Simulation summary

* α-cristobalite SiO2(101) with 4.9 single silanols per nm², band of the Si-O stretch of OH bonded to Hf and Si (one mode per cell) at the reacting site after the step O-Hf(OMe)3* → O-HfH(OMe)2* + H2C=O (earlier: Hf(OMe)4 monomer binds at O-H and loses OMe as MeOH), 1.6 nm² cell: PBEsol (remark: another conformer than in r2SCAN+rVV10; the product may have lower forms) average bond length for the stretching mode 1.685 Å
* amorphous InGaZnO_x (In/Ga/Zn molar ratio 3/2/1), In atom (bonded to 5 O; 3.14 Å from the defect) at interstitial H (charge +1; as a hydroxyl; nearest metals Ga at 2.5 Å, In at 2.7 Å, Zn at 2.8 Å, Ga at 3.1 Å and In at 3.1 Å): r²SCAN (remark: such values missed their lab check, which had only other elements; a learned potential made the glass; includes a lasting rearrangement of the glass) indium-115 quadrupolar coupling C_Q 267 MHz, EFG tensor asymmetry 0.40
* a Ga vacancy near the interface of amorphous SiO2 on amorphous InGaZnO4, 2.6 Å into the amorphous InGaZnO4 from interface 1: r²SCAN (remark: one site in one model; the glass itself may hold the carrier; the defect moves or rebonds away from this site; includes a wider rearrangement of the stack; the same calculation in HSE06 missed its lab check) (+2/-1) charge transition level above the VBM of amorphous InGaZnO4 0.28 eV
* (-111)-oriented monoclinic ZrO2 after surface hydroxylation (4.5 × 10¹⁴ OH/cm² in bridging sites), surface Zr atom (bonded to 6 O and H; 1.3 Å below the adsorbate-free surface's top heavy atom) beside the adsorbed product of the step O-H* + SiH2Cl2 → O-SiH2Cl* + HCl, adsorbed at an areal density of 0.75/nm²: PBEsol ΔSCF on r2SCAN+rVV10 geometries (remark: its lab check passed, but had no case like this; its calibration, in a metal, may not carry over; the product may have lower forms; less sure for a transition metal in a compound) Zr 3d5/2 binding energy (referenced to the vacuum level of the adsorbate-free surface, calibrated to one measured line) 185.88 eV
* Ir_2 supported on non-terminated Si(100) with a p(2×2) buckled-dimer structure, lowest-energy motif found, surface reactions not excluded: r2SCAN+rVV10 (remark: may include a change of the surface itself; an atom lies within the surface; it reacts with the surface, and a lower structure may well be missing) cluster charge by Bader (QTAIM) partitioning -3.08 e, Σm_Hirshfeld over the cluster atoms (spin only) 0.0 μB, energy to detach the cluster from the support with its shape held frozen (positive if bound) 12.52 eV
* amorphous InGaO_x (In/Ga = 2/1), 11 O atoms (those within 4 Å of the defect) at an O vacancy holding one H (charge +1; as H on metal; the missing O was bonded to 2 In and 1 Ga; nearest metals Ga at 1.9 Å, In at 2.1 Å, In at 2.4 Å, Ga at 3.0 Å and In at 3.1 Å): r²SCAN (remark: not checked against measurements; a learned potential made the glass; without the cell's charged background, about 0.2 eV higher per unit of positive charge) mean initial-state chemical shift in O 1s binding energy with respect to the same sites in the defect-free host 0.22 eV
* amorphous InGaZnO_x (In/Ga/Zn molar ratio 2/1/3), O atom (bonded to 1 In and 3 Zn; 3.89 Å from the defect) at interstitial H (charge +1; as a hydroxyl; nearest metals Ga at 2.2 Å, Zn at 2.4 Å, Zn at 2.6 Å, Ga at 2.9 Å and In at 2.9 Å): r²SCAN (remark: not checked against measurements; a learned potential made the glass; without the cell's charged background, about 0.2 eV higher per unit of positive charge; with the core hole its sign may differ) O 1s XPS binding energy shift (initial-state approximation) referenced to the mean of all O sites in the defect-free film 0.40 eV, initial-state O 1s core-level binding energy shift relative to the same atom in the defect-free structure 0.28 eV
* hydroxylated MgO(111), with 13.1 bridging OH per nm², reaction O-H* + Si2Cl6 → O-Si(SiCl3)Cl2* + HCl (first ligand exchange; SiCl3 = trichlorosilyl), calculated in a cell of 0.91 square nanometers: HSE06-D3(BJ)//r2SCAN+rVV10 (remark: not checked against measurements) overall reaction energy ΔE (isolated reactants → isolated products) -1.58 eV, energy of the adsorbed products relative to the separated reactants, prior to desorption -1.89 eV, volatile by-product desorption energy 0.31 eV